Calculated properties

Al3Hf [I4/mmm], free-standing 0.45 nm thick (101) film, D022 structure, 5 atomic layers, both faces Al-terminated and cut 0.90 Å above the next Al layer, 300 K, current along [010]
functional: PBEsol on rescaled r²SCAN geometries
remark: not checked against measurements
conductance per unit width in the ballistic limit (Fermi energy shifted by -0.2 eV): 3.24 G₀/nm
conductance per unit width in the ballistic limit (Fermi energy shifted by -0.1 eV): 3.57 G₀/nm
conductance per unit width in the ballistic limit (Fermi energy shifted by +0.1 eV): 5.51 G₀/nm
conductance per unit width in the ballistic limit (Fermi energy shifted by +0.2 eV): 5.56 G₀/nm

OsSi [Pm-3m, no. 221], freestanding 1.91 nm (100) film, 13 atomic layers, Si-terminated on both sides, T = 300 K, transport along [011]
functional: PBEsol + non-self-consistent spin-orbit coupling on rescaled r²SCAN geometries
remark: not checked against measurements; functionals differ widely on its moments; run without spin, though it may be magnetic
conductance per unit width in the ballistic limit (Fermi energy shifted by -0.2 eV): 14.3 G₀/nm
conductance per unit width in the ballistic limit (Fermi energy shifted by -0.1 eV): 14.3 G₀/nm
conductance per unit width in the ballistic limit (Fermi energy shifted by +0.1 eV): 12.5 G₀/nm
conductance per unit width in the ballistic limit (Fermi energy shifted by +0.2 eV): 10.3 G₀/nm